Task: estimate the PBEsol result for trigonal Co9 In1 Sn2 (space group P3̄m1, #164).
Answer: total magnetic moment per atom 1.0 μB/atom

Task: estimate the LDA result for monoclinic Cr1 H6 Na3 (space group C2/m, #12) (under biaxial strain of -1.5% in the (001) plane).
Answer: total magnetic moment per atom 0.3 μB/atom

Q: What does LDA give for tetragonal Co2 Ni1 Sn1 (space group P4/mmm, #123)?
A: The total magnetic moment per atom is 0.5 μB/atom.

Q: What does PBEsol give for orthorhombic O3 Ru1 Sr1 (space group Imma, #74) (under biaxial strain of +2% in the (010) plane)?
A: The total magnetic moment per atom is 0.4 μB/atom.
Measurements on unstrained O3 Ru1 Sr1 (orthorhombic) find a saturation moment per atom of 0.28 μB (low temperature).